Computed values

* InRh2Nb2Sb (space group I-42d), (110) surface, 8.7 Å film: rVV10 work function φ 4.43 eV
* RhCa3Sr (space group P-1), neutral Ca vacancy (10-fold site), 30-atom cell: r²SCAN displacement d_max of the most displaced host atom 0.599 Å
* GaZnCuSe3 (space group Cm), Cd dopant on a Zn site, 1 in 6: HSE06 (remark: doubtful: it includes the strain energy of another functional's geometry) energy of substitution 0.35 eV
* Al3BN2P2 (space group P3m1), neutral B on the Al site (site 2 of 3), 32-atom cell, from the pure elements: PET-OMAD-S (machine-learned potential) energy of formation 3.09 eV